{"compound": "AgAuCa4N2 (0 1 0)", "space_group": "Amm2", "system": "8.8 Å slab", "method": "r2SCAN+D3(BJ)-ATM", "surface formation energy [J/m^2]": 1.3}
{"compound": "Zn2Ti3N", "space_group": "P4_132", "system": "neutral H at an interstitial site (H_i), 24-atom supercell, elemental reference states", "method": "HSE", "remark": "doubtful: it includes the strain energy of another functional's geometry", "E_form [eV]": -0.4}
{"compound": "AuNb8", "space_group": "I4/mmm", "method": "DFT-LDA", "average DOS within approximately ±0.2 eV of the Fermi level [states/eV per atom]": 0.893}
{"compound": "InIrCa2N", "space_group": "P4/mmm", "system": "Pt incorporated on the Ir sublattice (Pt_Ir), 1-in-6 replacement", "method": "DFT-LDA", "remark": "doubtful: it includes the strain energy of another functional's geometry", "substitution energy [eV]": 0.0}
{"compound": "FeMn", "space_group": "P-6m2", "system": "Mo incorporated on the Fe sublattice (Mo_Fe), 1-in-18 replacement", "method": "r²SCAN", "lattice parameter along the a axis [Å]": 2.461, "cell parameter along the c axis [Å]": 3.922, "avg. dopant–NN distance (12 neighbors) [Å]": 2.503, "relative change in volume per atom [%]": 1.752}
{"compound": "Co2La3Ge4", "space_group": "C2/m", "method": "BEEF-vdW", "average DOS within approximately ±0.4 eV of the Fermi level [states/eV per atom]": 0.692}
{"compound": "In4CdMgO8", "space_group": "C2/m", "system": "neutral missing O atom (v_O) (next to 1 Cd, 2 In and 1 Mg), 28 atoms per supercell", "method": "r²SCAN", "mean outward relaxation of the nearest neighbours around the defect [Å]": -0.035, "maximum atomic displacement in the host lattice [Å]": 0.291}
{"compound": "CdPb3SeTe3 (0 1 0)", "space_group": "Amm2", "system": "22.0 Å slab", "method": "HSE", "ionization potential (IP) [eV]": 4.8}
{"compound": "Hf4C3", "space_group": "R-3m", "system": "(11-20) surface, 8.2 Å film", "method": "rVV10", "work function Φ [eV]": 3.6}
{"compound": "PtCo2 (1 0 0)", "space_group": "C2/m", "system": "11.6 Å slab", "method": "HSEsol", "average DOS within approximately ±0.2 eV of the Fermi level [states/eV per atom]": 0.294, "spin polarization around the Fermi energy [%]": -19.02, "maximum local spin moment [μ_B]": 2.333}
{"compound": "V3Nb2Ta2C7", "space_group": "R-3m", "system": "Si incorporated on the C sublattice (Si_C) (next to 6 V), 4.76% Si substitution", "method": "mBEEF", "average DOS within approximately ±0.4 eV of the Fermi level [states/eV per atom]": 0.477}
{"compound": "NiCoScGe2 (1 0 0)", "space_group": "I-4m2", "system": "5.7 Å slab", "method": "r²SCAN", "net magnetic moment μ [μ_B/atom]": 0.1}
{"compound": "ZrMo3S6Te2", "space_group": "Imm2", "method": "rVV10", "cell volume per atom [Å³/atom]": 22}
{"compound": "Zr4TiZn5", "space_group": "P4/mmm", "system": "(101) surface, 12.7 Å film", "method": "r²SCAN", "work function Φ [eV]": 3.8}
{"compound": "Pt2TiZrSi2 (0 1 0)", "space_group": "Pmc2_1", "system": "7.4 Å slab", "method": "r²SCAN", "average DOS within approximately ±0.2 eV of the Fermi level [states/eV per atom]": 0.803}
{"compound": "SnPb2STe2 (11-20)", "space_group": "P3m1", "system": "11.0 Å slab", "method": "HSE", "avg. NN distance rNN [Å]": 2.829, "distance between the top and bottom atomic planes of the slab [Å]": 9.174, "shortest interatomic distance d_min [Å]": 2.452}
{"compound": "PtMo5Nb6", "space_group": "C2/m", "system": "neutral Nb-on-Mo antisite defect (Nb_Mo) (site 3 of 3), 24 atoms per supercell", "method": "GGA-PBEsol", "average DOS within approximately ±0.4 eV of the Fermi level [states/eV per atom]": 0.617}
{"compound": "Cu6PdPt", "space_group": "P4/mmm", "system": "neutral Cu-on-Pd antisite defect (Cu_Pd), 32-atom supercell, elemental reference states", "method": "HSE", "remark": "doubtful: it includes the strain energy of another functional's geometry", "E_form [eV]": 0.5}
{"compound": "Zn4Cd4Se7Te", "space_group": "P3m1", "method": "HSEsol", "theoretical widest gap in the density of states around EF [eV]": 0.582, "theoretical energy gap between occupied and unoccupied states [eV]": 0.582}
{"compound": "Sn3PtBa", "space_group": "Fmm2", "method": "GGA-PBEsol", "cell volume per atom [Å³/atom]": 26}
{"compound": "Sc2Pt9Zn", "space_group": "P4/mmm", "system": "neutral Pt vacancy (site 2 of 4), 24-atom cell", "method": "HISS", "average DOS within approximately ±0.4 eV of the Fermi level [states/eV per atom]": 0.489}
{"compound": "Ga2Al4P3Sb3", "space_group": "P-4m2", "system": "neutral P-on-Al antisite (site 1 of 2), 24-atom cell, from the pure elements", "method": "SevenNet-l3i5 (machine-learned potential)", "E_form [eV]": 1.7}
{"compound": "CuNiYSi2", "space_group": "I-4m2", "method": "GGA-PBEsol", "cell volume per atom [Å³/atom]": 15}
{"compound": "marcasite-type RuN2 (1 0 0)", "system": "10.2 Å slab", "method": "HSEsol+SOC", "work function Φ [eV]": 4.5}
{"compound": "Zn2OS (1 1 0)", "space_group": "I-42d", "system": "7.0 Å slab", "method": "HSE12", "remark": "doubtful: it includes the strain energy of another functional's geometry", "surface formation energy [J/m^2]": 0.6}
{"compound": "pyrite-type IrO2", "system": "N incorporated on the O sublattice (N_O), 1-in-16 replacement", "method": "DFT-LDA", "average DOS within approximately ±0.4 eV of the Fermi level [states/eV per atom]": 0.558}
{"compound": "Ga2Fe4Mn2C", "space_group": "P4/mmm", "method": "GGA-PBEsol", "C13 [GPa]": 155.0, "C33 [GPa]": 232.0, "C44 [GPa]": 108.8, "maximum local spin moment [μ_B]": 2.290, "Hill-averaged Poisson ratio": 0.302}
{"compound": "Ca4In3", "space_group": "R-3", "system": "(11-20) surface, 14.5 Å film", "method": "HSE", "work function Φ [eV]": 2.9}
{"compound": "Zn8Pd (1 1 0)", "space_group": "I4/mmm", "system": "11.5 Å slab", "method": "HSE", "remark": "doubtful: it includes the strain energy of another functional's geometry", "surface formation energy [J/m^2]": 1.1}
{"compound": "RuCr8 (1 1 0)", "space_group": "I4/mmm", "system": "6.0 Å slab", "method": "GGA-PBEsol", "remark": "doubtful", "work function Φ [eV]": 5.0}
{"compound": "Ca2Pt3InAl4", "space_group": "P-4m2", "system": "Y substituting for Ca, 25% Y", "method": "rev-vdW-DF2", "average DOS within approximately ±0.4 eV of the Fermi level [states/eV per atom]": 0.497}
{"compound": "SnFrTe3", "space_group": "P-1", "method": "MS0", "theoretical band gap Eg [eV]": 1.1}